When a surface O atom (bonded to 2 Zr; accepting an H bond from N; 0.4 Å below the adsorbate-free surface's top heavy atom) beside reacted Ta(NMe2)5 (turned into C10H31N5Ta (with H from the slab, on O)) on hydroxylated m-ZrO<sub>2</sub>(-111) at a bridging OH coverage of 4.5 nm⁻² (surface coverage 0.75 nm⁻²) is calculated with r²SCAN+rVV10 (remark: other products may be lower), the min. O-Zr bond distance is 1.99 Å, the length of the longest oxygen–zirconium bond is 2.04 Å and the d(H···A) of the H-bond accepted from N is 1.74 Å.